| Crystal | Space group | Case | Functional | Remark | Result |
|---|---|---|---|---|---|
| amorphous HfO2 between W(110) electrodes | - | W atom (bonded to 10 W at 2.61 to 3.24 Å and 2 Hf at 3.18 to 3.32 Å; in the electrode's outer plane) in a stack | r2SCAN ΔSCF | atoms' shifts narrowly missed their lab check; one small model of the interface; the stack has a lower, rebuilt form | core-level W 4f7/2 binding energy (from the Fermi level, calibrated to one measured line) 30.62 eV; core-level W 4f binding-energy shift (relative to the mean line inside the electrode) -0.46 eV |
| reduced-density amorphous InGaZnO$_4$ (ρ = 4.75 g cm⁻³) | - | Ga atom (bonded to 4 O; 3.64 Å from the defect) at an O vacancy holding two H (charge 0; as two H on metals; the missing O was bonded to 1 Ga and 2 Zn; nearest metals Ga at 1.8 Å, Zn at 2.0 Å, Zn at 2.8 Å, In at 2.9 Å and Ga at 3.7 Å) | LAK on r2SCAN geometries | such values missed their lab check; a learned potential made the glass | quadrupole coupling C_Q of ⁷¹Ga -9.7 MHz |
| AlN | P6$_3$mc, hexagonal | ordered alloy with Fe on 1 of 8 Al sites, WZ structure, P3m1 Al$_7$FeN$_8$ cell, charge state q = 0, tension ∥ [0001], other σ$_{ij}$ = 0 | RPBE | not checked against measurements; earlier instabilities weren't tested | ideal tensile strength (first peak of the true stress) 34.1 GPa; engineering tensile strain at the peak stress 15 %; change in the ideal tensile strength from the pure host's -4.1 % |
| Ru | P6$_3$/mmc, hexagonal | randomly placed P atoms on Ru sites, concentration of 6.2 per 100 host sites, no thermal vibrations, isotropic average | LDA + Kubo-Greenwood on PBEsol geometries | not checked against measurements | residual resistivity 51.8 μΩ cm; residual resistivity per defect concentration 8.3 μΩ cm per % of sites |
| Si(100)-(2×1) with coadsorbed NH$_2$ and H (one pair per dimer, all NH$_2$ along one edge of the dimer row) | - | loss peak (mostly the symmetric N-H stretch of NH2 bonded to Si) in the infrared difference spectrum (after less before, reacting groups only, field normal to the surface, 20 cm-1 line width) of the step N-H* + HfCl4 → N-HfCl3* + HCl, computational cell 1.2 nm² in area | r2SCAN+rVV10 | not checked against measurements; this method's intensities are noisy on Si and Ge, and weak ones by twofold or more; the product may have lower forms | infrared intensity lost (per cell, as that of one line of the same height) 16 km/mol |
| Al(CH3CH(CH2)CH3)(Me-amd) adsorbed on Al-terminated θ-CuAl2(001) | - | Me-amd: N,N'-dimethylacetamidinate | optB88-vdW//rev-vdW-DF2 | the same calculation in rev-vdW-DF2 missed its lab check | formation energy (against Al(s), CH4(g), NH3(g) and H2(g)) 4.03 eV |
| conversion of adsorbed H$_2$O and adsorbed bromine into adsorbed HBr and adsorbed OH on Mo(321) | - | - | optB88-vdW//rev-vdW-DF2 | the same calculation in rev-vdW-DF2 missed its lab check | activation barrier from the separately adsorbed reactants 1.12 eV |
| α-AlF$_3$ | R$\bar{3}$c, rhombohedral | In$_{\mathrm{Al}}$, μ$_i$ = μ$_i$(pure element) for every species | rev-vdW-DF2 with HSE06 band edges | not converged with the cell's size; not checked against measurements | formation energy with Fermi level in mid gap 4.97 eV; most stable charge with Fermi level in mid gap 0.00 e |
| wurtzite Al$_{0.67}$Sc$_{0.33}$N alloyed with Ca at 8.33% of the metal sites and O at 8.33% of the non-metal sites | - | fully relaxed Al$_{28}$Sc$_{16}$Ca$_4$N$_{44}$O$_4$ supercell, one special quasi-random structure | LDA | the same calculation in r2SCAN+rVV10 missed its lab check | optical permittivity perpendicular to c 5.34; optical permittivity along c 5.54 |
| gas-phase reaction Sn(SiH3)Cl3 → Sn(SiH3)Cl2 + Cl | - | - | a collision-limit estimate on ωB97M(2)//PBE0-D3(BJ) | not checked against measurements | log10 of an upper bound on the high-pressure rate constant in s⁻¹ (200 °C) -22.7; log10 of an upper bound on the high-pressure rate constant in s⁻¹ (300 °C) -15.7; log10 of an upper bound on the high-pressure rate constant in s⁻¹ (400 °C) -10.8 |
| Cu in place of one Rh atom in the top plane of the Rh(100) surface | - | - | RPBE on rescaled rev-vdW-DF2 geometries | the same calculation in rev-vdW-DF2 missed its lab check on pure metals | substitution energy (Cu taken from solid Cu, Rh returned to solid Rh) -0.15 eV; segregation energy (from the like site 3.7 Å deep, negative if this site is favored) -0.50 eV |
| methylated amorphous SiO2 (a model of SiOCH), with 2.8 Si-CH3 and 1.4 OH per nm² | - | pentanenitrile adsorbed, 1.45 nm² cell | transition-state theory on r2SCAN+rVV10 | not checked against measurements; one patch of a glass that a learned potential made; the slab may have a lower form | Arrhenius activation energy of molecular desorption (250 °C) 0.79 eV; log10 of the prefactor of molecular desorption in s⁻¹ (250 °C) 17.6; log10 of the rate constant of molecular desorption in s⁻¹ (150 °C) 8.1; log10 of the rate constant of molecular desorption in s⁻¹ (250 °C) 10.0; log10 of the rate constant of molecular desorption in s⁻¹ (350 °C) 11.2; log10 of the rate constant of molecular desorption in s⁻¹ (450 °C) 12.0 |
| surface vacancy in fcc Al(311) | - | ideal bulk-truncated surface | r²SCAN | not checked against measurements | Vineyard attempt frequency (along [0-11]) 14 THz; magnitude of the saddle's imaginary frequency (along [0-11]) 1.3 THz |
| h-BN | P63/mmc | Ca on B's site | HSE06 | the host's gap may be too narrow; not checked against measurements | transition level above valence band (+1/0) 1.30 eV; transition level below conduction band (+1/0) 4.22 eV; transition level above valence band (0/-1) 2.30 eV; transition level below conduction band (0/-1) 3.22 eV |
| the reaction CH2OH* → CH2* + OH* on Al-terminated Al3Ta(110) | - | - | harmonic transition-state theory on r2SCAN+rVV10//rev-vdW-DF2 | the same calculation in rev-vdW-DF2 missed its lab check on barriers | log10 of the forward rate constant in s⁻¹ (200 °C) 6.3; log10 of the forward rate constant in s⁻¹ (300 °C) 7.7; log10 of the forward rate constant in s⁻¹ (400 °C) 8.6; log10 of the backward rate constant in s⁻¹ (300 °C, per site at unit coverages) -5.1 |
| gas-phase reaction GaH2(iPr) → GaH2 + iPr | - | - | r2SCAN-D4//PBE0-D3(BJ) | not checked against measurements | bond dissociation enthalpy at 298 K 248.7 kJ/mol |
| single Co adatom on the Ta(110) surface alloy with 25 at.% Al in the outermost layer | - | - | transition-state theory on RPBE with r2SCAN+rVV10's prefactor | not checked against measurements; the added element's arrangement is assumed | rate per path of hopping in the easiest direction (25 °C) 0.025 s⁻¹; rate per path of hopping in the easiest direction (100 °C) 19 s⁻¹; rate per path of hopping in the easiest direction (250 °C) 38000 s⁻¹; rate per path of hopping in the easiest direction (400 °C) 2.6e+06 s⁻¹ |
| In-Ga-Zn oxide (amorphous, 2:2:1 metal atomic ratio) | - | O atom (bonded to 3 In and 1 Zn at 2.09 to 2.19 Å), defect-free, melt-quenched sample 6 | r2SCAN with semicore states | such values missed their lab check; a learned potential made the glass | quadrupole coupling C_Q of ¹⁷O 2.27 MHz |
| S-doped InGaZnO$_4$ (R3m, 6.25% of O sites substituted, 3.1×10²¹ cm⁻³) | - | crystal with Ga and Zn in separate layers, periodic array of neutral dopants, site beside 1 Ga and 3 Zn, at the undoped r2SCAN lattice, site symmetry 3m, no spin-orbit coupling | TASK on r2SCAN geometries | not checked against measurements; another form is close in energy, and other methods may prefer it | shift of the valence band edge on doping (aligned at the host's cores) 0.364 eV; spectral weight kept by the valence band edge 64 %; share of the valence band edge on S 26 %; shift of the conduction band edge on doping (aligned at the host's cores) 0.154 eV; spectral weight kept by the conduction band edge 94 %; share of the conduction band edge on S 2.5 % |
| the reaction Ni(CH2CHCH2)* → Ni(CH2CHCH)* + H* on Al/Ni-terminated NiAl(110) precovered with 12.8 Al per nm² | - | 0.94 nm² cell | RPBE//rev-vdW-DF2 | the barrier may be too high, as the path starts above the reactants' lowest state; the surface itself rearranges; the barrier may be too low, as DFT didn't follow the whole path; it binds differently on the clean surface | energy of the transition state less that on the clean surface, both relative to the gas -0.76 eV |
| ZB GaAs | - | Ru$_{\mathrm{i}}$, minimum-energy configuration at every charge state | r²SCAN | - | isotropic principal value of the elastic dipole (positive if it expands the crystal) (charge 0) 4.4 eV |
| diamond-cubic Ge | Fd$\bar{3}$m, cubic | (N$_{\mathrm{Ge}}$ + Sn$_{\mathrm{Ge}}$) complex, defect charge -1, lattice constants taken from experiment | r²SCAN | such values missed their lab check; one k-point can split like atoms by about 0.3 eV | initial-state Ge 2p binding-energy shift from the perfect crystal (mean over 2 atoms 4.4 Å from the defect's centre, the lower in value of 2 sorts there) -0.47 eV; initial-state Ge 2p binding-energy shift from the perfect crystal (mean over 2 atoms 4.4 Å from the defect's centre, the higher in value of 2 sorts there) -0.13 eV; initial-state Ge 2p binding-energy shift from the perfect crystal (mean over 2 atoms 4.6 Å from the defect's centre) -0.24 eV; initial-state Ge 2p binding-energy shift from the perfect crystal (mean over 2 atoms 4.7 Å from the defect's centre) -0.29 eV |
| isolated As⁰–Te⁰ atom pair | - | lowest state found, classical two-body scattering using the repulsive portion of V(R), COM collision energy | scalar-relativistic ωB97M-V | not checked against measurements | momentum-transfer cross section (at 100 eV) 4.89 Å²; momentum-transfer cross section (at 300 eV) 3.07 Å²; momentum-transfer cross section (at 1000 eV) 1.72 Å²; momentum-transfer cross section (at 3000 eV) 0.895 Å² |
| Hf-doped wurtzite AlN with Hf on 6.25% of cation sites and charge-compensating vacancies on 2.08% of cation sites | - | (0001) thin film under -3% biaxial strain, one quasirandom Al$_{44}$Hf$_3$N$_{48}$ supercell, monodomain state | r²SCAN | not checked against measurements | elastic constant C11 419 GPa; elastic constant C12 180 GPa; elastic constant C13 113 GPa; elastic constant C33 413 GPa; elastic constant C44 97 GPa |
| gas-phase reaction AsH2(nPr) → AsH3 + propene | - | - | transition-state theory on ωB97M-V//PBE0-D3(BJ) | not checked against measurements | log10 of the high-pressure rate constant in s⁻¹ (200 °C) -16.9; log10 of the high-pressure rate constant in s⁻¹ (300 °C) -11.5; log10 of the high-pressure rate constant in s⁻¹ (400 °C) -7.8 |
| surface reaction Ti(CH$_3$)* + H* → Ti* + CH$_4$* on the Al-terminated Al$_3$Ti(110) surface | - | - | rev-vdW-DF2 | the saddle is only one stage's, and another may be higher; DFT didn't follow the whole path | Ti-C distance in the transition state (breaking bond) 2.12 Å; C-H distance in the transition state (forming bond) 1.54 Å; magnitude of the transition state's imaginary frequency (rigid slab) 942 cm-1; net Bader charge on the adsorbate in the transition state 0.24 e; zero-point correction to the forward barrier -0.02 eV |
| sapphire (Al$_2$O$_3$) | - | Ag$_{\mathrm{i}}$, lowest-energy structure on the migration pathway | HSE06 | a rival form or path lies close; not checked against measurements | relaxation volume (charge +2, Fermi level at the valence band top) 21.6 Å³; relaxation volume (charge +2, Fermi level at the conduction band bottom) 38.0 Å³ |
| gas-phase ion-pair formation e⁻ + Ta(OEt)3 → Ta(OEt)2⁺ + OEt⁻ + e⁻ | - | - | B2GP-PLYP-D3(BJ)//ωB97X-D3(BJ) | not checked against measurements; a ground state's spin is unsure | thermochemical threshold energy at 0 K 9.75 eV |
| the aqueous cleavage of the Si-O bond of Si(OH)2(O⁻)-OSiH3 (a cluster model of SiO2 in an alkali) by HF | - | 3 further explicit waters, etchant at 1 mol/L, associative path | B3LYP-D4/C-PCM | this method missed its lab check | Gibbs energy rise at 25 °C (between the two points that set ωB97M-V's barrier) 67.2 kJ/mol |
| TiN(001)/a-Al$_2$O$_3$/TiN(001) (+5.2 O/nm²) | - | mean line of the regular Al atoms 3 to 5.5 Å from the metal in the amorphous Al2O3 in a stack | r2SCAN ΔSCF | one small model of the interface; the stack has a lower, rebuilt form; the oxide's binding energies are probably too high | core-level Al 2p binding energy (from the Fermi level, calibrated to one measured line) 74.41 eV |
| gaseous HNO | - | name: nitroxyl | binary-encounter-Bethe (BEB) theory on Hartree-Fock orbitals with an ωB97M-V threshold | not checked against measurements | peak total electron-impact ionization cross section 3.37 Å²; electron energy at the peak of the ionization cross section 96 eV |
| the gas-phase ion-pair formation e⁻ + SbMe2(NCO) → SbMe2⁺ + NCO⁻ + e⁻ | - | - | PBE0-D3(BJ)//ωB97X-D3(BJ) | not checked against measurements | thermochemical threshold energy at 0 K 7.59 eV |